{"compound": "amorphous indium gallium oxide with an atomic In:Ga ratio of 2:1", "system": "12 O atoms (those within 4 Å of the defect) at interstitial H (charge -1; as H on metal; nearest metals Ga at 1.8 Å, In at 1.8 Å, In at 2.9 Å, Ga at 3.0 Å and Ga at 3.3 Å)", "method": "r2SCAN meta-GGA", "remark": "not checked against measurements; a learned potential made the glass; usually not the lowest form at this charge; without the cell's charged background, about 0.2 eV higher per unit of positive charge", "mean initial-state O 1s core-level shift (CLS) in binding energy vs. the same atoms without the defect [eV]": -0.01}
{"compound": "Ru (0001), bare", "system": "Hf(NO3)4 adsorbed on a full inhibitor layer of acetylacetone (enol) (bound by Hacac → C5H7O2* + ½ H2; 2.5 per nm²), 1.57 nm² periodic slab model", "method": "optB88-vdW//r2SCAN+rVV10", "remark": "not checked against measurements; it binds more strongly between the inhibitors; the adsorbed precursor is ionized, so this holds only at about one per cell", "molecular adsorption energy (negative if bound) [eV]": -1.19}
{"compound": "H–Si(100)(2×1) with one Si–H bond per dimer atom", "system": "Sn atom (in C6H18N3Sn; bonded to 3 N, and to Si of the surface) of the adsorbed product of the step Si-H* + Sn(NMe2)4 → Si-Sn(NMe2)3* + HNMe2, areal coverage of 0.85 per square nanometer", "method": "HSE06 ΔSCF on r2SCAN+rVV10 geometries", "remark": "its lab check passed, but had no case like this; its calibration, in a metal, may not carry over; the product may have lower forms", "EB(Sn 3d5/2) (adsorbate-free surface E_vac = 0, calibrated to one experimental line) [eV]": 490.23}
{"compound": "gas-phase reaction MoO2Br2 + NH3 → MoO2Br(NH2) + HBr", "method": "ωB97M(2)//PBE0-D3(BJ)", "remark": "not checked against measurements; the barrier from the reactants' complex may be much higher", "enthalpy of activation at 298 K (one step, relative to separated reactants) [kJ mol⁻¹]": 82.0}